Computed values

Q: What does PBEsol ΔSCF on r2SCAN+rVV10 geometries give for a surface Ta atom (bonded to 5 N, and to Cl of the adsorbate; 0.6 Å below the adsorbate-free surface's top heavy atom; one of 3 alike) beside reacted InCl3 (split into Cl2In (on Ta) and Cl (on Ta)) on clean c-TaN(100) with a distorted structure (surface concentration Γ = 0.65 nm⁻²) (remark: its lab check passed, but had no case like this; the thin slab distorts; the surface is metastable, as it has a lower form; the slab is probably too thin, so it may be 0.4 eV off; other products may be lower)?
A: The core-level Ta 4f7/2 binding-energy shift (relative to the substrate's own line) is 0.00 eV.